Calculated properties

* Nb₆InSn (Pm3̄), 1 + 1 superlattice: PBEsol+DMFT largest lasting moment of a d shell in the paramagnet 0.198 μB, largest instantaneous moment of a d shell 1.751 μB, mass enhancement of the quasiparticles 1.141